DFT results

Calculations on La2AlLuO6 [Pm] with DFT-PBE yield a hole mass (harmonic mean over directions) of 2.696 m_e.
With r2SCAN+D3(BJ), we obtain for MgZnSn2O6 [R3] (under biaxial strain of -1.5% in the (0001) plane) a hole mass (harmonic mean over directions) of 2.017 m_e.
With mBJ, we obtain for Sn4GeSiO8 [P3m1] (remark: doubtful) a hole mass (harmonic mean over directions) of 1.151 m_e.
With DFT (LDA), we obtain for RbScF4 [P4/mbm] (remark: doubtful) a hole mass (harmonic mean over directions) of 1.438 m_e.
With DFT-PBEsol, we obtain for ScInYGaN4 [P2/m] (remark: doubtful: the gap is so narrow that the bands may be inverted) a hole mass (harmonic mean over directions) of 0.513 m_e.
Calculations on Cd2WMoO8 [P2] (uniaxial [001] strain of +1.2%) with DFT-PBEsol (remark: doubtful) yield a hole mass (harmonic mean over directions) of 1.072 m_e.
Calculations on HfZrO4 [P21/m] (-1% biaxial strain in the (010) plane) with WC (remark: doubtful: the differences between the cells may be largely numerical noise or rounding) yield a hole mass (harmonic mean over directions) of 1.191 m_e.
With DFT (LDA), we obtain for In2GaYN4 [Pm] (uniaxial [001] strain of -2%) a hole mass (harmonic mean over directions) of 2.149 m_e.
Calculations on BeBrCl [Ima2] (uniaxial [001] strain of +2%) with r2SCAN+D3(BJ) (remark: doubtful) yield a hole mass (harmonic mean over directions) of 3.282 m_e.
Calculations on CdZn4S4Se [R3m] (+2.25% shear strain between [1-100] and [0001]) with DFT-PBE yield a hole mass (harmonic mean over directions) of 0.411 m_e, an energy relative to the unstrained cell of 0.767 meV/atom and a shear stress of 0.496 GPa.
Calculations on CdSiCS [P3m1] (-1.5% [0001] uniaxial strain, lateral dimensions fixed) with DFT-PBE yield a hole mass (harmonic mean over directions) of 0.476 m_e, an energy relative to the unstrained cell of 3.492 meV/atom and a uniaxial stress, positive in tension of -4.720 GPa.
With optB88-vdW, we obtain for Ta2O5 (ditantalum pentoxide) [Pmm2] (shear strain of +2.25% between the [001] and [100] directions) a hole mass (harmonic mean over directions) of 1.809 m_e, an energy relative to the unstrained cell of 1.356 meV/atom and a shear stress of 1.539 GPa.
Calculations on La3Y3TaNbO14 [P1] (under biaxial strain of +0.8% in the (001) plane) with SCAN yield a hole mass (harmonic mean over directions) of 1.993 m_e.
With revPBE, we obtain for Pb2HfTiO6 [P4/mmm] (remark: doubtful) a hole mass (harmonic mean over directions) of 1.721 m_e.
Calculations on SnO2 (tin(IV) oxide) [Fd-3m] with DFT-PBEsol (remark: doubtful) yield a hole mass (harmonic mean over directions) of 3.394 m_e.
Calculations on Li2H2OS [Pm] with DFT-PBE (remark: doubtful) yield a hole mass (harmonic mean over directions) of 0.760 m_e.
Calculations on Zn3HgSe4 [Pm] (-0.5% biaxial strain in the (010) plane) with DFT-PBEsol yield a hole mass (harmonic mean over directions) of 0.143 m_e, an energy relative to the unstrained cell of 0.424 meV/atom and a mean in-plane stress, positive in tension of -0.513 GPa.
Calculations on LaSb3O8 [Cm] (on the lattice of LaBi3O8) with DFT (LDA) yield a hole mass (harmonic mean over directions) of 1.298 m_e.
With revPBE, we obtain for GaAl3B2As6 [Cm] a hole mass (harmonic mean over directions) of 0.213 m_e.
With WC, we obtain for ordered ZnS0.2Se0.8 [R3m] (under biaxial strain of -0.5% in the (0001) plane) a hole mass (harmonic mean over directions) of 0.269 m_e, an energy relative to the unstrained cell of 0.392 meV/atom and a mean in-plane stress, positive in tension of -0.646 GPa.
Calculations on Te2SiO6 [P21/c] with DFT-r2SCAN yield a hole mass (harmonic mean over directions) of 1.484 m_e.
Calculations on Nb2O5 (diniobium pentoxide) [P2/m] (uniaxial [010] strain of -1%) with DFT-r2SCAN yield a hole mass (harmonic mean over directions) of 1.849 m_e, an energy relative to the unstrained cell of 1.948 meV/atom and a uniaxial stress, positive in tension of -4.134 GPa.
Calculations on Ge3Si3N8 [R3] (+1.5% shear strain between [0001] and [11-20]) with DFT-PBEsol (remark: doubtful) yield a hole mass (harmonic mean over directions) of 1.281 m_e.
With PBE+D3(BJ), we obtain for Al2SeS [P-6m2] a hole mass (harmonic mean over directions) of 0.516 m_e, a shear modulus (Hill average) of 19.90 GPa, a Young's modulus (Hill average) of 49.57 GPa, an elastic constant C11 of 102.4 GPa and an elastic constant C12 of 27.70 GPa.